First-principles data

single Al atom on free-standing monolayer 1H-WS2 with a V_WS3 vacancy complex (one W and three neighbouring S, cut from the upper face), where it lands from above, in a periodic sheet of 77 atoms by r²SCAN+rVV10 -> HOMO energy relative to the vacuum level on the atom's side -5.60 eV, ε_LUMO relative to E_vac on the atom's side -5.23 eV
NiAl (Pm-3m), in biaxial tension in (111), equal strains in the plane, free along its normal by r2SCAN -> volume strain ε_V at 0.8% in-plane biaxial strain 1.2 %, volume strain ε_V at 2% in-plane biaxial strain 3.1 %, volume strain ε_V at 4% in-plane biaxial strain 6.4 %, volume strain ε_V at 6% in-plane biaxial strain 9.9 %, volume strain ε_V at 8% in-plane biaxial strain 13.5 %
CH3C(CH2)CCH on CsCl-type RuSi(110) terminated by both Ru and Si by r²SCAN+rVV10//rev-vdW-DF2 (remark: the same calculation in rev-vdW-DF2 missed its lab check on binding energies) -> G_ads (harmonic), 10 Pa, 200 °C -1.15 eV, G_ads (harmonic), 10 Pa, 300 °C -0.83 eV, G_ads (harmonic), 10 Pa, 400 °C -0.51 eV
In-Ga-Zn oxide (amorphous, 1:2:1 metal atomic ratio), In atom (neighbours O at 2.09, 2.13, 2.14, 2.20 and 2.27 Å; nearest metal Zn at 3.22 Å; 3.78 Å from the defect) at an O vacancy (charge +1; the missing O was bonded to 3 In and 1 Ga; nearest metals In at 2.4 Å, In at 2.4 Å, In at 2.6 Å, Ga at 2.9 Å and Zn at 3.1 Å) by HSE06 on r²SCAN geometries (remark: a learned potential made the glass; it may ionize in a larger cell; this form is never the stable one in HSE06) -> local s spin magnetization inside the PAW sphere 0.004 electrons, spin-up minus spin-down p occupancy of the atom's PAW sphere 0.000 electrons, on-site d spin population (PAW sphere) 0.000 electrons
Ruddlesden-Popper Ba3Zr2O7, (001) film at +2% biaxial strain, space group Cmcm, the ideal Ruddlesden-Popper cell's axes a ≤ b by PBEsol on r²SCAN+rVV10 geometries (remark: not checked against measurements) -> site-averaged aa component of the Ba Born effective charge tensor 2.58 e, average Born effective charge of Ba along the b axis 2.58 e, average Born effective charge of Ba along the c axis 2.95 e, site-averaged aa component of the Zr Born effective charge tensor 5.84 e, average Born effective charge of Zr along the b axis 5.84 e, average Born effective charge of Zr along the c axis 5.71 e
La-doped zinc-blende Ga0.75Sc0.25N (8.33% of cations replaced), stress-free, one quasi-random Ga32Sc12La4N48 cell by HSE06 on r²SCAN+rVV10 geometries (remark: not checked against measurements) -> ΔE vs. wurtzite (B4) 64.9 meV per formula unit
gas-phase reaction BFCl2 → BCl2 + F by CCSD(T)//PBE0-D3(BJ) (remark: not checked against measurements) -> BDE_298 686.4 kJ/mol
gaseous FeI(CO)4, name: tetracarbonyliodoiron by ωB97X-D3(BJ) -> widest angle at iron between Fe–C and Fe–I bonds 140 deg
SiN* dissociation to N* + Si* over Si-terminated TaSi2(10-12) by harmonic transition-state theory on rev-vdW-DF2 (remark: this method missed its lab check on barriers) -> log10 k_fwd (s⁻¹) at 200 °C 1.7, log10 k_fwd (s⁻¹) at 300 °C 3.6, log10 k_fwd (s⁻¹) at 400 °C 5.0
atomic H adsorbed on fluorinated bixbyite Y2O3(111), with 3.1 bridging F per nm², coverage 0.52 per nm² by rev-vdW-DF2//r²SCAN+rVV10 (remark: not checked against measurements) -> ΔE_ads (negative means binding) -1.30 eV, E(adsorbate/surface) − E(surface) − ½E(H2) 1.13 eV
Mo3Al (Pm-3n), Si_Mo center by r²SCAN + defect scattering theory (remark: not checked against measurements) -> dρ_0/dc (c → 0) 29.7 μΩ cm per at.%
antiferrodistortive SrTiO3, H_i-Va_Sr associate, charge 0, spin 1/2, about C1 symmetry, nucleus: O with 2 Ti at 1.88 to 1.98 Å and 3 Sr at 2.61 to 2.78 Å, 2.77 Å from the atom with the most spin by HSE06 (remark: this charge is never the stable one; some of the distortion may be the host's own) -> isotropic hyperfine interaction with the oxygen-17 nucleus -5.87 MHz, ¹⁷O dipolar hyperfine coupling T (A∥ = a_iso + 2T) -5.85 MHz, net spin within the atom's Voronoi cell 0.033 electrons, integrated s spin density inside the atomic PAW sphere 0.001 electrons, site-projected net spin of p character (PAW sphere) 0.030 electrons
CaCu5-type SrCu5 (P6/mmm) by r²SCAN+SOC (remark: not checked against measurements) -> S_F, summed over both spins 28.3 Å⁻², Fermi velocity averaged over the Fermi surface 7.53 ×10⁵ m/s, density of states at the Fermi level 0.465 states/(eV atom)
CHCH2CH2C adsorbed on Ir(111) by RPBE//rev-vdW-DF2 (remark: the same calculation in rev-vdW-DF2 missed its lab check) -> formation energy with CH4(g) and H2(g) as reference states 4.25 eV
C on Si's site near the interface of SiO2 on 4H-SiC(1-100), 2.8 Å into the 4H-SiC from interface 1, at a site bonded to 4 C by HSE06 (remark: one site in one model; one charge is only metastable; not converged with the cell's size; this method missed its lab check) -> (0/-2) charge transition level above the VBM of 4H-SiC 3.42 eV, 0/-2 defect level measured down from the conduction-band bottom of 4H-SiC -0.29 eV, E_t − E_v (0/-2), a-SiO2 5.58 eV, thermodynamic transition level (0/-2), energy below the conduction band minimum of amorphous SiO2 1.90 eV, (-1/-2) charge transition level above the VBM of 4H-SiC 3.36 eV, -1/-2 defect level measured down from the conduction-band bottom of 4H-SiC -0.22 eV
gas-phase dissociation WPhF5⁺ (rearranged) → WF5⁺ + Ph by ωB97M-V//ωB97X-D3(BJ) (remark: not checked against measurements) -> dissociation energy (T = 0 K) 2.52 eV
reactant complex of the gas-phase reaction Hf(MeCp)2(CH3)2 + Si(OH)2(OSiH3)2 → Hf(OSi(OH)(OSiH3)2)(MeCp)(CH3)2 + MeCpH, singlet; second reactant: a molecular model of a geminal silanol; surface modeled: silica; MeCpH: 1-methylcyclopentadiene by ωB97X-D3(BJ) -> interatomic distance R(Hf-C) for the bond cleaved during the reaction 2.48 Å, MBO of the Hf–C bond that breaks in the reaction 1.73, interatomic distance R(H-O) for the bond cleaved during the reaction 0.97 Å, MBO of the H–O bond that breaks in the reaction 0.89, r_Hf–O (bond formed during the reaction) 4.05 Å, Mayer bond order of the new Hf–O bond made by the reaction 0.00
the reaction CH3OH* → CH3O* + H* on Al-terminated RuAl(100) by r²SCAN+rVV10//rev-vdW-DF2 (remark: not checked against measurements) -> Δ_rE for separately adsorbed species -0.71 eV
Mo/Cu(100) (single adatom) by r²SCAN+rVV10 (remark: this method missed its lab check on metal adatoms) -> adatom adsorption energy, E_ads = E(slab+atom) − E(slab) − E(atom) -2.670 eV
bare AlN(10-10), N atom (bonded to 2 C, and to Al of the surface) of intact adsorbed pyridine, coverage 1.08 per nm² by r²SCAN ΔSCF on r²SCAN+rVV10 geometries (remark: its lab check passed, but had no case like this; less sure, as electrons probably drifted into a level that the hole pulls down) -> N 1s binding energy (referenced to the vacuum level of the adsorbate-free surface, calibrated to one measured line) 405.43 eV, N 1s relative binding energy (substrate line set to zero) 4.32 eV, core-hole screening contribution to the N 1s BE shift relative to the substrate signal 0.52 eV
a free-standing (101) film of 8 cation layers cut from polar orthorhombic (Pca21) Hf0.5Zr0.5O2, polar axis c, Hf and Zr in alternate planes, 1×2 cell, with 1 × (F⁻ added on the positive face and O replaced by F on the negative face) per 74 Å² cell by r²SCAN+rVV10 (remark: not checked against measurements; the k-mesh can miss a band edge) -> EA (bulk band edge, positive polar face) 2.60 eV, E_vac − E_CBM(bulk) at the negative polar face 3.15 eV
gaseous S2F2, name: disulfur difluoride by ωB97M-V//ωB97X-D3(BJ) -> vertical ionization energy 10.90 eV, adiabatic ionization energy 10.24 eV, adiabatic electron affinity EA_ad 1.20 eV
aqueous Si(OSiH3)2F-OSiH3 + H2O2 reaction (Si–O cleaved, etchant O–O bond preserved, SiO2 cluster model), 3 further explicit waters, etchant at 1 mol/L, associative path by r²SCAN-D4/SMD//B3LYP-D4 (remark: this method missed its lab check) -> relative Gibbs energy of the pre-reactive complex (25 °C, separated reactants as zero) 29.7 kJ/mol, Gibbs free energy of the first intermediate (adduct) relative to the separated reactants at 25 °C 48.4 kJ/mol, Gibbs free energy of the second transition state (H transfer) relative to the separated reactants at 25 °C 65.1 kJ/mol, relative Gibbs energy of the adduct INT2 (25 °C, separated reactants as zero) 67.8 kJ/mol, ΔG‡ for Si-O bond cleavage via TS3 measured from the separated reactants at 25 °C 76.7 kJ/mol, G_rel of the product complex (25 °C, reference: infinitely separated reactants) 53.9 kJ/mol
In-Ga-Zn oxide (amorphous, 5:1:6 metal atomic ratio), Zn atom (bonded to 4 O; 3.47 Å from the defect) at interstitial H (charge -1; as a hydroxyl; nearest metals Zn at 2.3 Å, Zn at 2.4 Å, In at 2.7 Å, In at 2.7 Å and In at 3.1 Å) by r2SCAN (remark: such values missed their lab check; a learned potential made the glass; metals trap two of the electrons, and in HSE06 such forms are almost never as stable as charge +1; includes a lasting rearrangement of the glass) -> C_Q (e²qQ/h) of ⁶⁷Zn 19.5 MHz, EFG tensor asymmetry 0.88
C2H2* on Ru(0001) by r²SCAN+rVV10//rev-vdW-DF2 (remark: the same calculation in rev-vdW-DF2 missed its lab check) -> binding energy to the surface (negative if bound) -3.50 eV, formation energy with CH4(g) and H2(g) as reference states 1.41 eV
the third intermediate in the aqueous cleavage of the Si-N bond of Si(NH2)2(OH)-NHSiH3 (a cluster model of silicon nitride) by HF with HCl, 3 further explicit waters, etchant at 1 mol/L, its parts already together, associative path; at this point: adduct by B3LYP-D4/C-PCM -> r(Si–N_leaving) 1.813 Å, new Si–F bond length 1.728 Å, ∠(new ligand–central atom–leaving group) 177 deg
interstitial H in amorphous InGaZnO4 of low density (5.24 g/cm³), charge -1, with H bonded to Zn at 1.59 Å, Zn at 1.71 Å, and 2.67 Å from the nearest O by r2SCAN (remark: a learned potential made the glass; this method's wavenumbers just missed their lab check) -> highest H vibrational frequency in the harmonic approximation 1778 cm⁻¹, QTAIM charge of H -0.41 e
CH3CO* on Ni(111) by r²SCAN+rVV10//rev-vdW-DF2 (remark: the same calculation in rev-vdW-DF2 missed its lab check) -> formation energy relative to CH4(g), H2O(g) and H2(g) 1.95 eV
hydroxylated (010) β-Ga2O3 (OH coverage: 5.8 nm⁻² terminal, 5.8 nm⁻² bridging), band of the O-H stretch of weakly hydrogen-bonded OH bonded to Ga (2 modes per cell), 1.4 nm² cell by r²SCAN+rVV10 -> d_avg of the bonds involved in the stretching mode 0.966 Å, hydrogen-bonding distance r(H···O) 2.25 Å
In-Ga-Zn oxide (amorphous, 10:1:1 metal atomic ratio), O atom (bonded to 3 In at 2.09 to 2.21 Å), defect-free, quenched sample 3 by LAK on r²SCAN geometries (remark: such values missed their lab check; a learned potential made the glass) -> C_Q (e²qQ/h) of ¹⁷O -3.96 MHz
clean Mo(110) surface, surface Mo atom (bonded to 10 Mo, and to O and Si of the adsorbate; 0.1 Å above the adsorbate-free surface's top heavy atom) beside intact adsorbed Si(OEt)4, coverage 0.89 per nm² by r²SCAN on r²SCAN+rVV10 geometries (remark: partly dissociated, with a bond stretched by over 18%) -> net Bader charge of the molybdenum atom in the ground state 0.13 e, Q_Bader of Mo (final state, incl. core-hole charge) -0.32 e
the reaction CH3NCH2* → CH3NCH* + H* on Si-terminated C54-TiSi2(111) by harmonic transition-state theory on r²SCAN+rVV10//rev-vdW-DF2 (remark: the same calculation in rev-vdW-DF2 missed its lab check on barriers) -> log10 k_fwd (s⁻¹) at 200 °C 3.7, log10 k_fwd (s⁻¹) at 300 °C 5.3, log10 k_fwd (s⁻¹) at 400 °C 6.5, log10 k_b (s⁻¹ per site, unit coverages) at 300 °C 6.4, reactive sticking coefficient at 300 °C (log10) 0.0